Calculated properties

Q: What does HSE06 on r²SCAN geometries give for P on B's site at the B core of the 30° Shockley partial in BAs (F-43m) (Burgers vector 1/6⟨112⟩, line along ⟨110⟩, glide plane (111), core structure: glide set, with its core atoms paired along the line, one defect per 13.5 Å of line) (remark: the same calculation in r2SCAN missed its lab check in Si; includes the potential of a charged line, which depends on the cell)?
A: The binding energy to the dislocation (positive = attractive) for a mid-gap Fermi level, charge state +1 at the core and +2 in the bulk is 1.72 eV, the defect–dislocation interaction energy at defect charge q = +2, with attraction counted as positive is 1.69 eV and the defect–dislocation interaction energy at defect charge q = +1, with attraction counted as positive is 1.81 eV.

Q: What does PBEsol ΔSCF on r²SCAN+rVV10 geometries give for an N atom (in C11H24N3Zr; bonded to H, 2 C and Zr; donating an H bond to O) of reacted ZrCp(NMe2)3 (turned into C11H24N3Zr (with H from the slab, on Hf and O)) on hydroxylated monoclinic HfO2 (001) facet with 7.6 μ-OH groups per nm² (at a coverage of 0.95/nm²) (remark: not checked against measurements; other products may be lower)?
A: The N 1s BE shift relative to the average over 3 N atoms with 2 C and one Zr neighbor in free ZrCp(NMe2)3 molecules is 2.15 eV.

Q: What does r²SCAN+rVV10 give for one Cl2 molecule on free-standing monolayer h-BN with a triangular 16-atom hole (ten B and six N) whose 12 rim atoms are replaced by O (the relaxed defect's two sides differ, and one is called the upper, in its physisorption well on the way in from above)?
A: The height of its centre of mass above the sheet's mid-plane is -0.01 Å, the lateral distance of the center of mass from the defect center is 0.12 angstrom, the acute inclination of the molecular axis to the sheet normal is 90 deg, the Bader charge q of the molecule is -0.02 e, the d_min(Cl_mol–O_sheet) is 2.95 angstrom and the r(Cl-Cl) of the molecule is 1.991 angstrom.

Q: What does PBEsol give for the band of the rock of CH3 bonded to C (mixed with the rock of CH2 bonded to C and N; the highest in wavenumber of 3 such; one mode per cell) at the reacting site after the step O-H* + SiMe3(NEt2) → O-SiMe2(NEt2)* + CH4 on α-cristobalite SiO2(101) with 4.9 single silanols per nm² (1.6 nm² cell) (remark: not checked against measurements; the product may have lower forms)?
A: The integrated IR absorption intensity per cell, polarised along the surface normal is 1.0 km/mol.